titanite-type AlCaO₅Ta by r2SCAN (remark: has imaginary modes) => maximum imaginary frequency in the phonon spectrum (given as negative) -15 cm-1, phonon cutoff frequency 949 cm-1
HfMoO₆Sn in No. 102 by r2SCAN (remark: has imaginary modes) => maximum imaginary frequency in the phonon spectrum (given as negative) -430 cm-1, phonon cutoff frequency 770 cm-1
MoSe₂Te₄W₂ in No. 156 by r²SCAN+rVV10 (remark: has imaginary modes) => maximum imaginary frequency in the phonon spectrum (given as negative) -8 cm-1
γ-pentaniobium trisilicide by r2SCAN (remark: has imaginary modes) => maximum imaginary frequency in the phonon spectrum (given as negative) -50 cm-1, phonon cutoff frequency 437 cm-1